DFT-PBEsol predicts that a (110) slab of AgLiTe (F-43m) (6.9 Å film) has an E_surf of 0.30 J/m2.
DFT-PBEsol predicts that the (001) surface of rutile SnO2 (P42/mnm) (9.6 Å film) has an E_surf of 1.96 J/m2.